DFT results

Cu2NbOCl4 in No. 12 by r2SCAN+D4 -> calculated Eg 0.41 eV
ScPdH3 in No. 63 by r2SCAN -> formation energy per atom -0.51 eV atom⁻¹
La10Dy2Al3Sn in No. 6 by linear response in r2SCAN -> λe-ph 0.71
La4O4TeSe in No. 123 by r2SCAN -> V/N 21.6 Å³/atom
GeSiAs2Se2 in No. 52 by r2SCAN+rVV10 -> magnetic moment per atom 0.00 Bohr magnetons per atom
1T-zirconium disulfide by r2SCAN+D4 -> magnetic moment per atom 0.00 Bohr magnetons per atom
Li2NiOsH6 in No. 225 by r2SCAN -> highest Γ-point phonon frequency without LO–TO splitting 2189 cm^-1, frequency of the lowest-lying optical mode -348 cm^-1
CuAlGeSiAs4 in I-4 by r2SCAN -> separation ΔE between the top valence band and the next lower band at the hole band edge 0.13 eV, minimum CB to CB+1 separation ΔE_min around the CBM 0.87 eV, closest approach in energy of the top valence band to the next lower band around the VBM 0.07 eV, mean effective mass m* of the heavier charge carrier 0.34 m_0
LiHg3S3I in No. 160 by r2SCAN -> calculated density 6.36 g/cm³, formation energy with respect to competing phases 55 meV atom⁻¹, E_coh per atom 2.11 eV atom⁻¹
Rb2TiO3 (rubidium metatitanate) in No. 63 by HSE06 -> calculated smallest direct band-gap energy Eg,dir 5.23 eV
WMo2S6 in Cm by r2SCAN+D4, averaged at 300 K -> average hole effective mass 0.81 m_0
Cs3GeI3Br2 in No. 38 by r2SCAN+rVV10 -> V/N 45.7 Å³/atom